{"formula": "(303̄1) symmetric tilt boundary about the [12̄10] axis in hexagonal close-packed Ti", "xc": "RPBE", "remark": "the same calculation in r2SCAN missed its lab check; may depend on the cell's size", "grain-boundary energy, γGB [J/m^2]": 0.589}